First-principles data

According to AM05, antifluorite K$_2$Te (sheared by +2.25% between the [001] and [110] axes) has an electron effective mass of 0.31 m_0. According to GLLB-SC, Al$_2$GaN$_3$ (#8) has an electron effective mass of 0.27 m_0. According to LDA, GaYO$_3$ (#12) has an electron effective mass of 0.39 m_0. According to PBE, TiZr$_2$Pb$_3$O$_9$ (#38) ((100) plane strained biaxially by -4.5%) has an electron effective mass of 0.31 m_0. According to PBE, Zr$_2$PbSrO$_6$ (#25) (remark: doubtful) has an electron effective mass of 1.24 m_0. At the PBE+D4 level, CdHgZn3Te5 (Cm) shows an electron effective mass of 0.05 m_0. At the r2SCAN level, NbLaO$_4$ (#65) shows an electron effective mass of 0.82 m_0. According to PBE+D3(BJ), ordered GaTe₀.₂₅Se₀.₂₅S₀.₅ (P3m1) (biaxially strained by +1.6% in the (0001) plane, cell otherwise fixed) (remark: doubtful: the gap is so narrow that the bands may be inverted) has an electron effective mass of 0.13 m_0. According to revTPSS, MgPbSeTe (#156) (external pressure of 4.5 GPa) has an electron effective mass of 0.44 m_0. At the PBE level, Zn2CdS3 (Cmc21) shows an electron effective mass of 0.16 m_0. According to r2SCAN, ordered Ba₀.₅Ca₀.₅TiO₃ (Amm2) ((001) in-plane biaxial strain of -1%) has an electron effective mass of 0.70 m_0. At the GFN1-xTB (tight binding) level, WMoS2Se2 (P3m1) (+2% uniaxial strain along [11-20], other dimensions held) shows an electron effective mass of 0.92 m_0. According to LDA, WMo3Te8 (Pmm2) (-1.6% biaxial strain in the (010) plane) (remark: doubtful) has an electron effective mass of 0.44 m_0. According to PBE+D3(BJ), In4TeSeS2 (P3m1) (remark: doubtful: the gap is so narrow that the bands may be inverted) has an electron effective mass of 0.07 m_0. According to GLLB-SC, H$_4$ScNF$_4$ (#140) (external pressure of 6 GPa) has an electron effective mass of 0.63 m_0. At the PBEsol level, LaAlO3 (Imma) (at 8 GPa) shows an electron effective mass of 0.58 m_0.